Calculated properties

DFT (r2SCAN) gives the (100) surface of NaLi2CrO4 in I-42m (10.0 Å film) a total magnetic moment per atom of 0.1 μB per atom. EV93 gives a (010)-oriented surface of Al6NiRu3 in Amm2 (8.6 Å thick film) a calculated band gap of 0.0 eV. DFT (LDA) gives the point defect S_Se in Ga4HgAs4Se in R3m (1 in every 4 substituted) (remark: doubtful: it includes the strain energy of another functional's geometry) a substitution energy E_sub of -0.3 eV. DFT (r2SCAN) predicts that SrBaGe2N4 in I-4 has a bulk modulus of 118 GPa.